Simulation summary

AgGa₃ (Pmm2); r²SCAN; ε′(633 nm) -29; dielectric loss factor ε″ at 633 nm wavelength 40
CaNiSn4 (Cmcm); r²SCAN; ε′(633 nm) -7.3; dielectric loss factor ε″ at 633 nm wavelength 26
AuNiSn (Pnma); r²SCAN; ε′(633 nm) -3.5; dielectric loss factor ε″ at 633 nm wavelength 18
CaZnSi (P63/mmc); r²SCAN; ε′(633 nm) 15; dielectric loss factor ε″ at 633 nm wavelength 26
AuMg₂Pd (Fm-3m); r²SCAN; ε′(633 nm) -11; dielectric loss factor ε″ at 633 nm wavelength 6.2
BiCa₂Pd₆ (C2/m); r²SCAN; ε′(633 nm) -5.8; dielectric loss factor ε″ at 633 nm wavelength 14
Al₃Pt₁₂Sb (P4/mmm); r²SCAN; ε′(633 nm) 9.7; dielectric loss factor ε″ at 633 nm wavelength 41
LiFeP (P4/nmm); r²SCAN; ε′(633 nm) 5.7; dielectric loss factor ε″ at 633 nm wavelength 15
TbMo6S8 (R-3); r²SCAN; ε′(633 nm) 21; dielectric loss factor ε″ at 633 nm wavelength 13
Ba6Pt2Au (P-31m); r2SCAN+rVV10; ε′(633 nm) -5.2; dielectric loss factor ε″ at 633 nm wavelength 8.1
AuInPdY (F-43m); r²SCAN; ε′(633 nm) -11; dielectric loss factor ε″ at 633 nm wavelength 7.8
HfIr₄Sc₃ (I4/mmm); r²SCAN; ε′(633 nm) -5.1; dielectric loss factor ε″ at 633 nm wavelength 13
CrS₃U (Pnma); r²SCAN; ε′(633 nm) 7.0; dielectric loss factor ε″ at 633 nm wavelength 4.4
AuMgPtY (F-43m); r²SCAN; ε′(633 nm) -9.4; dielectric loss factor ε″ at 633 nm wavelength 5.1
IrPdTi (Cmcm); r²SCAN; ε′(633 nm) 13; dielectric loss factor ε″ at 633 nm wavelength 33
BiInSe₂ (C2/m); r2SCAN+rVV10; ε′(633 nm) 14; dielectric loss factor ε″ at 633 nm wavelength 6.7